First-principles data

* Fe₂CoPd (P4/mmm), under +1.5% shear between [100] and [001]: EAM (force field) energy difference ΔE with respect to the unstrained lattice 0.728 meV per atom, shear stress component 1.244 GPa
* 4H-germanium, under biaxial strain of -1.2% in the (0001) plane: Tersoff (force field) energy difference ΔE with respect to the unstrained lattice 3.827 meV per atom, direction-averaged in-plane stress σip (positive for tension) -2.304 GPa
* WMo₃Te₈ (Pmm2), ε_[001] = -2%, uniaxial: rev-vdW-DF2 energy difference ΔE with respect to the unstrained lattice 3.994 meV per atom, stress along the uniaxial loading direction (positive for tension) -2.504 GPa
* 2H-carborundum (P6₃mc), under biaxial strain of +1.5% in the (0001) plane: PET-OMat-S (machine-learned potential) energy difference ΔE with respect to the unstrained lattice 8.303 meV per atom, direction-averaged in-plane stress σip (positive for tension) 8.195 GPa